{"formula": "Ti-site Fe dopant–oxygen vacancy complex at the 180° (110) domain wall in tetragonal PbTiO3", "case": "a and b fixed to SrTiO3, charge state +1, defect sites at (0.5, 0.5, 0.5) and (0.5, 0.5, 0) in the non-polar parent cell, 91 Å² of wall per defect", "xc": "LDA on r²SCAN+rVV10 geometries", "remark": "not checked against measurements; may not be converged with the cell's length", "energy barrier for moving the defect-free domain wall over the same wall area [eV]": 0.373}